Computed values

non-crystalline In-Zn oxide of metal composition In:Zn = 5:1, In atom (bonded to 5 O; 2.58 Å from the defect) at interstitial H (charge +1; as a hydroxyl; nearest metals In at 2.6 Å, In at 2.7 Å, In at 2.8 Å, In at 2.9 Å and In at 3.1 Å) by DFT-r2SCAN (remark: such values missed their lab check, which had only other elements; a learned potential made the glass) => indium-115 quadrupolar coupling C_Q -201 MHz, quadrupolar asymmetry 0.55
am-In2O3, In atom (bonded to 5 O; 2.57 Å from the defect) at interstitial H (charge +1; as a hydroxyl; nearest metals In at 2.6 Å, In at 2.6 Å, In at 2.6 Å, In at 2.7 Å and In at 2.8 Å) by HSE06 on r²SCAN geometries (remark: such values missed their lab check, which had only other elements; a learned potential made the glass) => indium-115 quadrupolar coupling C_Q -141 MHz
non-crystalline In-Ga oxide of metal composition In:Ga = 2:1, In atom (bonded to 6 O; 3.38 Å from the defect) at an O vacancy holding two H (charge 0; as two H on metals; the missing O was bonded to 4 In; nearest metals In at 2.2 Å, In at 2.2 Å, In at 2.3 Å, In at 2.4 Å and Ga at 3.7 Å) by LAK on r²SCAN geometries (remark: such values missed their lab check, which had only other elements; a learned potential made the glass; the sign means little, as η is near 1) => indium-115 quadrupolar coupling C_Q -93 MHz
amorphous InGaZnO_x (In/Ga/Zn molar ratio 4/1/1), In atom (with a share of the trapped electrons; neighbours O at 2.06, 2.21, 2.25 and 2.29 Å; nearest metal In at 2.87 Å; 1.88 Å from the defect) at an O vacancy (charge 0; the missing O was bonded to 3 In and 1 Zn; nearest metals In at 1.9 Å, In at 2.2 Å, Zn at 2.5 Å, In at 2.6 Å and Ga at 3.2 Å) by LAK on r²SCAN geometries (remark: such values missed their lab check, which had only other elements; a learned potential made the glass) => indium-115 quadrupolar coupling C_Q -298 MHz, quadrupolar asymmetry 0.41
amorphous In-Ga-Zn oxide (In:Ga:Zn = 10:1:1), In atom (neighbours O at 2.10, 2.16, 2.17 and 2.36 Å; H at 1.85 Å; nearest metal Zn at 2.96 Å; 1.85 Å from the defect) at an O vacancy with one H 3.6 Å away (charge -1; as H on metal; the missing O was bonded to 3 In and 1 Zn; the metals nearest to the vacant site are In at 1.7 Å, In at 2.0 Å, In at 2.3 Å, In at 3.5 Å and In at 3.9 Å) by LAK on r²SCAN geometries (remark: such values missed their lab check, which had only other elements; a learned potential made the glass; it may ionize in a larger cell; metals trap two of the electrons, and in HSE06 such forms are almost never as stable as charge +1) => indium-115 quadrupolar coupling C_Q -136 MHz, quadrupolar asymmetry 0.65
amorphous InGaZnO_x (In/Ga/Zn molar ratio 3/1/1), In atom (bonded to 5 O; to 6 O without the defect; 2.56 Å from the defect) at an O vacancy with one H 2.7 Å away (charge -1; as H on metal; the missing O was bonded to 4 In; the metals nearest to the vacant site are In at 1.9 Å, In at 2.3 Å, In at 2.6 Å, In at 2.7 Å and In at 2.8 Å) by DFT-r2SCAN (remark: such values missed their lab check, which had only other elements; a learned potential made the glass; it may ionize in a larger cell; metals trap two of the electrons, and in HSE06 such forms are almost never as stable as charge +1) => indium-115 quadrupolar coupling C_Q -273 MHz, quadrupolar asymmetry 0.64
non-crystalline In-Zn oxide of metal composition In:Zn = 2:1, In atom (bonded to 5 O; 3.66 Å from the defect) at two interstitial H from a split H2 (charge 0; as one H on metal and a hydroxyl; the metals nearest to either H are Zn at 1.6 Å, Zn at 1.7 Å, In at 2.6 Å, Zn at 2.6 Å and In at 2.6 Å) by HSE06 on r²SCAN geometries (remark: such values missed their lab check, which had only other elements; a learned potential made the glass) => indium-115 quadrupolar coupling C_Q -192 MHz
amorphous InGaZnO_x (In/Ga/Zn molar ratio 3/2/1), In atom (bonded to 5 O at 2.06 to 2.27 Å), defect-free, quenched sample 3 by DFT-r2SCAN (remark: such values missed their lab check, which had only other elements; a learned potential made the glass) => indium-115 quadrupolar coupling C_Q -265 MHz, quadrupolar asymmetry 0.80
amorphous InGaZnO_x (In/Ga/Zn molar ratio 5/1/6), In atom (bonded to 6 O; 3.97 Å from the defect) at interstitial H (charge -1; as H on metal; nearest metals Zn at 1.7 Å, Zn at 1.9 Å, In at 2.3 Å, Zn at 2.5 Å and Zn at 3.1 Å) by LAK on r²SCAN geometries (remark: such values missed their lab check, which had only other elements; a learned potential made the glass; usually not the lowest form at this charge; includes a lasting rearrangement of the glass) => indium-115 quadrupolar coupling C_Q 151 MHz
non-crystalline In-Ga oxide of metal composition In:Ga = 3:1, In atom (bonded to 5 O at 2.12 to 2.20 Å), defect-free, quenched sample 5 by HSE06 on r²SCAN geometries (remark: such values missed their lab check, which had only other elements; a learned potential made the glass) => indium-115 quadrupolar coupling C_Q 263 MHz
non-crystalline In-Ga oxide of metal composition In:Ga = 1:2, In atom (bonded to 5 O; 3.73 Å from the defect) at interstitial H (charge -1; as a hydroxyl; nearest metals Ga at 2.5 Å, Ga at 2.6 Å, In at 2.6 Å, Ga at 2.8 Å and In at 2.8 Å) by HSE06 on r²SCAN geometries (remark: such values missed their lab check, which had only other elements; a learned potential made the glass; metals trap two of the electrons, and in HSE06 such forms are almost never as stable as charge +1; includes a lasting rearrangement of the glass) => indium-115 quadrupolar coupling C_Q 282 MHz
non-crystalline In-Ga oxide of metal composition In:Ga = 1:5, In atom (bonded to 6 O; 3.70 Å from the defect) at an O vacancy (charge +2; the missing O was bonded to 3 Ga; nearest metals Ga at 1.9 Å, Ga at 1.9 Å, Ga at 2.0 Å, Ga at 3.5 Å and Ga at 3.6 Å) by HSE06 on r²SCAN geometries (remark: such values missed their lab check, which had only other elements; a learned potential made the glass) => indium-115 quadrupolar coupling C_Q -168 MHz